Simulation summary

Pt2ZrSi in Cmcm | DFT-r2SCAN | zz component of the Pt electric-field-gradient tensor in its principal axis system 6.88 ×10²¹ V/m² | EFG asymmetry parameter η at the Pt site 0.91
a-Sc0.7Hf0.3O1.65 on a Si substrate | DFT-r2SCAN (remark: a learned potential made the glass; this method failed its lab check) | density ρ of the insulating film 5.590 g/cm³ | ε_inf (insulator) 4.189